crystal & symmetry & method & result \\
\hline
triclinic Ag$_{3}$MnI$_{6}$O$_{18}$ & #2 & r²SCAN & electron density of states mass 4.8 m_e; effective density of conduction states at 300 K 2.7e+20 per cm³; distance to the next conduction band of its spin 1.51 eV; distance to the conduction bottom of the other spin 1.20 eV; hole mass 10 m_e; hole density of states mass 7.5 m_e \\
orthorhombic C$_{6}$H$_{2}$K$_{2}$N$_{2}$O$_{4}$ & #62 & r2SCAN+rVV10 & electron density of states mass 1.9 m_e; effective density of conduction states at 300 K 6.6e+19 per cm³; distance to the next conduction band 0.00 eV; hole mass 8.1 m_e; hole density of states mass 8.5 m_e; effective density of valence states at 300 K 6.2e+20 per cm³ \\